Calculated properties

PBEsol gives MgPt$_{5}$Pd$_{2}$ (space group I4/mmm) a lowest zone-center optical phonon frequency (negative if imaginary) of 78.65 1/cm.
MACE-MPA-0 (machine-learned potential) predicts that TaNiSi (space group R$\bar{3}$m) has a lowest zone-center optical phonon frequency (negative if imaginary) of 72.67 1/cm.
PET-MAD-S 1.6 (machine-learned potential) predicts that Y$_{4}$N$_{2}$STe$_{2}$ (space group C2/m) has a lowest zone-center optical phonon frequency (negative if imaginary) of 67.24 1/cm.
PET-OMAD-S (machine-learned potential) predicts that Y$_{2}$ScAu (space group Imm2) has a lowest zone-center optical phonon frequency (negative if imaginary) of 51.88 1/cm.
PBEsol gives SrAg$_{2}$Te$_{2}$ (space group I4/mmm) a lowest zone-center optical phonon frequency (negative if imaginary) of 58.97 1/cm.
PET-MAD-S 1.6 (machine-learned potential) gives Sc$_{4}$SnC$_{2}$Se (space group P$\bar{6}$m2) a lowest zone-center optical phonon frequency (negative if imaginary) of 53.99 1/cm.
PET-MAD-S 1.6 (machine-learned potential) gives La$_{6}$ZnGa$_{5}$ (space group Immm) a lowest zone-center optical phonon frequency (negative if imaginary) of -35.75 1/cm.
PBEsol gives CaAu2Zn5 (space group Immm) a lowest zone-center optical phonon frequency (negative if imaginary) of 40.42 1/cm.
PET-MAD-S 1.6 (machine-learned potential) gives Zr$_{4}$TaN$_{4}$ (space group I4/m) a lowest zone-center optical phonon frequency (negative if imaginary) of 122.6 1/cm.
r²SCAN predicts that FeCo$_{2}$Pt$_{5}$Ni$_{2}$ (space group P2/m) has a lowest zone-center optical phonon frequency (negative if imaginary) of 47.07 1/cm.
MACE-MPA-0 (machine-learned potential) gives Fe$_{2}$Pt$_{2}$Ni$_{3}$ (space group C2/m) a lowest zone-center optical phonon frequency (negative if imaginary) of 92.80 1/cm.
LDA gives Pd$_{3}$Cu (space group P6$_{3}$/mmc) a lowest zone-center optical phonon frequency (negative if imaginary) of 78.15 1/cm.
PBEsol predicts that Zr$_{10}$Ga$_{6}$N (space group P$\bar{3}$1m) has a lowest zone-center optical phonon frequency (negative if imaginary) of 52.50 1/cm.
PBEsol gives Fe$_{7}$Ni$_{3}$ (space group C2/m) a lowest zone-center optical phonon frequency (negative if imaginary) of 100.5 1/cm.
PET-MAD-S 1.6 (machine-learned potential) gives Ti$_{3}$TaRu$_{4}$ (space group P4/mmm) a lowest zone-center optical phonon frequency (negative if imaginary) of 68.11 1/cm.
PBEsol gives RbKZn2P2 (space group P-3m1) a lowest zone-center optical phonon frequency (negative if imaginary) of 56.61 1/cm.
PET-OMAD-S (machine-learned potential) predicts that KHgS (space group C2/m) has a lowest zone-center optical phonon frequency (negative if imaginary) of 42.11 1/cm.
SevenNet-l3i5 (machine-learned potential) predicts that HfTa$_{5}$Mo$_{4}$ (space group P4/mmm) has a lowest zone-center optical phonon frequency (negative if imaginary) of 37.39 1/cm.
PBEsol gives Fr2WOCl5 (space group I4mm) a lowest zone-center optical phonon frequency (negative if imaginary) of 23.08 1/cm.
MACE-MPA-0 (machine-learned potential) gives Al$_{4}$PAs$_{2}$Sb (space group I$\bar{4}$2m) a lowest zone-center optical phonon frequency (negative if imaginary) of 93.58 1/cm.
Stillinger-Weber (force field) predicts that Cd3Hg2S2Te3 (space group Cm) has a lowest zone-center optical phonon frequency (negative if imaginary) of 42.36 1/cm.
PET-OMAD-S (machine-learned potential) predicts that BaYBi (space group I4/mmm) has a lowest zone-center optical phonon frequency (negative if imaginary) of 46.16 1/cm.
MACE-MPA-0 (machine-learned potential) gives FePt$_{4}$Zn (space group P4/mmm) a lowest zone-center optical phonon frequency (negative if imaginary) of 54.32 1/cm.
PBEsol gives Ti$_{6}$Sn$_{2}$O (space group Fm$\bar{3}$m) a lowest zone-center optical phonon frequency (negative if imaginary) of 94.71 1/cm.